We ran r2SCAN on ordered Hf0.25Ti0.75P [P3m1, trigonal] and found that its hafnium 5d occupation number per atom is 3.2, its titanium 3d occupation number per atom is 3.0, its centre of gravity of the occupied Ti 3d states with respect to the Fermi energy is -2.73 eV, its phosphorus 3p occupation number per atom is 3.8 and its centre of gravity of the occupied P 3p states with respect to the Fermi energy is -3.93 eV.
When RbPbNbSe4 [P2_1/m, monoclinic] is calculated with r²SCAN+rVV10, the selenium 4p occupation number per atom is 4.6 and the occupied Se 4p band centre relative to the VBM is -1.66 eV.
When C10H13NO3 [P-1, triclinic] is calculated with r²SCAN+rVV10, the nitrogen 2p occupation number per atom is 2.6 and the occupied N 2p band centre relative to the VBM is -7.10 eV.
We ran r²SCAN+rVV10 on Tl2CdSnSe4 [I-42m, tetragonal] and found that its thallium 6s occupation number per atom is 1.9, its occupied Tl 6s band centre relative to the VBM is -4.70 eV, its thallium 6p occupation number per atom is 1.0, its cadmium 4d occupation number per atom is 10, its occupied Cd 4d band centre relative to the VBM is -8.49 eV and its tin 5s occupation number per atom is 1.3.
We ran r²SCAN+U on CaNiMoO(PO4)2 [Pnma, orthorhombic] and found that its nickel 3d occupation number per atom is 8.2, its occupied Ni 3d band centre relative to the VBM is -3.37 eV, its molybdenum 4d occupation number per atom is 3.7, its occupied Mo 4d band centre relative to the VBM is -4.04 eV, its phosphorus 3p occupation number per atom is 1.0 and its occupied P 3p band centre relative to the VBM is -6.92 eV.
When V2W [Fd-3m, cubic] is calculated with r2SCAN, the vanadium 3d occupation number per atom is 4.0, the centre of gravity of the occupied V 3d states with respect to the Fermi energy is -1.90 eV, the tungsten 5d occupation number per atom is 4.9 and the centre of gravity of the occupied W 5d states with respect to the Fermi energy is -2.44 eV.
We ran r2SCAN on CrAl2 [Cmcm, orthorhombic] and found that its chromium 3d occupation number per atom is 5.4, its centre of gravity of the occupied Cr 3d states with respect to the Fermi energy is -2.05 eV, its aluminum 3p occupation number per atom is 2.2 and its centre of gravity of the occupied Al 3p states with respect to the Fermi energy is -4.15 eV.
We ran r²SCAN+U on BiPuO4 [I4_1/amd, tetragonal] and found that its plutonium 5f occupation number per atom is 4.7, its centre of gravity of the occupied Pu 5f states with respect to the Fermi energy is -1.65 eV, its oxygen 2p occupation number per atom is 4.8 and its centre of gravity of the occupied O 2p states with respect to the Fermi energy is -2.88 eV.